Ti₆AlSiC₄ (space group P-6m2), +3% biaxial strain in the (0001) plane, other dimensions held / PET-OMat-S (machine-learned potential) / energy relative to the unstrained cell 27.13 meV/atom / mean in-plane stress, positive in tension 10.98 GPa
ordered In₀.₅Ga₀.₅N (space group P3m1), +2.4% uniaxial strain along [1-100] / GFN1-xTB (tight binding) / energy relative to the unstrained cell 2.728 meV/atom / uniaxial stress, positive in tension 2.442 GPa
Hf4Co7Ge6 (space group Im-3m), +1.5% shear strain between [110] and [001] / SevenNet-l3i5 (machine-learned potential) / energy relative to the unstrained cell 0.574 meV/atom / shear stress 0.864 GPa
Zr₆CN₅ (space group P2/m), +3.6% uniaxial strain along [100] / PET-OMat-S (machine-learned potential) / energy relative to the unstrained cell 15.51 meV/atom / uniaxial stress, positive in tension 11.25 GPa